r2SCAN meta-GGA run on HfO2 (space group Pca21), N on O's site next to Zr on Hf's site, charge +1, at a 3-fold site of O, C1 symmetry (remark: the structure may be metastable in r2SCAN) finished: nitrogen–oxygen bond distance in the defect center = 1.541 Å, net integrated spin magnetization = 0 Bohr magnetons
r2SCAN+rVV10 run on α-quartz SiO2(10-10) with 7.6 vicinal silanols per nm², etch step (*O)3Si(OH) + H2O(g) + H2O(g) → (*O)2Si(OH)2 + *OH + H2O(g) (H2O breaking the Si-O back bond, with a second H2O as the proton's relay), 1.31 nm² cell (remark: this method missed its lab check on barriers; a lower path may exist) finished: energy barrier from the adsorbed reactants to the transition state = 2.34 eV, ΔETS vs. isolated reactants = 1.01 eV, reverse barrier from the adsorbed products = 0.15 eV